Simulation summary

Within r²SCAN, ScMn₂ in Cmcm, No. 63 is found to have a N(E_F) of 0.76 per eV per atom.
Nd₂Fe₁₅Co₂ in R3̄m, No. 166 was studied in r²SCAN, where its N(E_F) equals 0.64 per eV per atom.